DFT results

At the BEEF-vdW level, the (010) surface of NiAsS in Pca21 (5.6 Å film) shows a WF of 5.0 eV. According to HSE12, the (11-20) Be6NiZn surface in No. 166 (t_film = 5.5 Å) has a WF of 5.1 eV. At the DFT (r2SCAN) level, the (100) LaO2 surface in No. 2 (t_film = 8.8 Å) shows a WF of 4.9 eV. According to DFT-PBEsol, the (010) TaAu5 surface in No. 38 (t_film = 8.4 Å) (remark: doubtful: the cells may differ in a second way, such as a distortion that only some of them made, so their differences needn't come from the stated change) has a WF of 4.9 eV. According to DFT (r2SCAN), the (10-11) Fe3GaAl surface in No. 166 (t_film = 16.7 Å) (remark: doubtful) has a WF of 4.3 eV. According to rVV10, an atomically thin sheet of NbGeTe4 in No. 36 (2L) has a WF of 4.6 eV. At the SCAN level, the (001) IrSb2 surface in No. 14 (t_film = 9.1 Å) shows a WF of 4.7 eV. According to DFT (LDA), the (001) Mg5Pt6In surface in No. 71 (t_film = 12.5 Å) has a WF of 4.1 eV. According to rVV10, an atomically thin sheet of ordered PtSe1.5Te0.5 in No. 11 (3L) has a WF of 5.1 eV. According to DFT-PBEsol, the (110) Ta2Pd3 surface in No. 139 (t_film = 7.9 Å) has a WF of 4.5 eV. According to DFT-PBEsol, a (110) film of TiRu (about 9 Å thick, with Fe for the outermost Ti) has a WF of 4.8 eV. According to DFT (r2SCAN), the (010) Cu3SbTe4 surface in No. 31 (t_film = 14.6 Å) has a WF of 5.1 eV. According to hybrid DFT (HSE06), a neutral missing Hf atom (v_Hf) (site 2 of 4) in a sheet of Hf4ZrSTe9 (30-atom simulation cell) (remark: doubtful) has a WF of 5.2 eV. At the hybrid DFT (HSE06) level, the (001) surface of Ir2CoGe4 in C2/m (11.1 Å film) shows a WF of 4.5 eV. According to DFT-PBEsol, the (100) LaFeSi2 surface in No. 63 (t_film = 8.2 Å) has a WF of 3.6 eV. At the rev-vdW-DF2 level, an atomically thin sheet of zirconium ditelluride in No. 186 (2L) (remark: doubtful: the result may have an error that comes from the set-up or the analysis) shows a WF of 5.1 eV. According to DFT (r2SCAN), a film, in (110) orientation, of YScPd2 (with a thickness of about 7 Å) has a WF of 3.5 eV. According to DFT (r2SCAN), the (110) full-Heusler ZrNi2Sn surface (t_film = 8.8 Å) has a WF of 4.1 eV. According to hybrid DFT (HSE06), the (110) Sc3VRu4 surface in No. 123 (t_film = 8.8 Å) has a WF of 4.1 eV. According to MS1, the (110) Y2NiZn surface in No. 225 (t_film = 12.1 Å) has a WF of 3.3 eV. At the GAM level, the (11-20) surface of Mg4Pd3Au in R-3m (11.2 Å film) shows a WF of 3.9 eV. At the DFT-PBEsol level, the (100) Ga3NPSb surface in No. 44 (t_film = 3.7 Å) (remark: doubtful) shows a WF of 4.4 eV. At the DFT (r2SCAN) level, the (100) Sc2PdZn6 surface in No. 12 (t_film = 9.0 Å) shows a WF of 3.7 eV. According to hybrid DFT (HSE06), the (010) TiAl5 surface in No. 12 (t_film = 12.8 Å) has a WF of 3.9 eV. At the DFT (r2SCAN) level, the (0001) Sc4Pt2Ag surface in No. 166 (t_film = 22.2 Å) shows a WF of 2.7 eV. At the DFT (r2SCAN) level, the (100) surface of NaNiO2 in Pmmn (8.4 Å film) shows a WF of 4.2 eV. According to DFT (r2SCAN), the (110) ZrNi5Al4 surface in No. 123 (t_film = 6.1 Å) has a WF of 4.4 eV. According to MS-B86bl, the (110) MgZrRhIn surface in No. 216 (t_film = 7.0 Å) has a WF of 3.7 eV. At the vdW-DF-C09 level, the (0001) Ta3W4Mo2 surface in No. 164 (t_film = 16.5 Å) shows a WF of 3.3 eV. At the DFT-PBEsol level, the (010) TaIr2 surface in No. 65 (t_film = 18.0 Å) shows a WF of 5.1 eV. According to hybrid DFT (HSE06), the (10-10) surface of Ti6CuTe2 in P-62m (12.2 Å film) has a WF of 3.7 eV. According to DFT-PBEsol, the (10-10) MoCr2 surface in No. 194 (t_film = 12.4 Å) has a WF of 4.6 eV.